Computed values

[hybrid DFT (HSE06)] interstitial F atom in the vicinity of the a-HfO2/a-InGaZn4O7 interface, d = 0.4 Å from interface 2 into a-InGaZn4O7, bonding: 2 Hf (q = +1), 1 Hf (q = -1) (remark: one site in one model; shallow levels aren't counted; includes a wider rearrangement of the stack; the defect moves or rebonds away from this site; its depth differs with its charge): q(E_F = E_VBM), a-InGaZn4O7 = 1 e, q(E_F = E_CBM), a-InGaZn4O7 = -1 e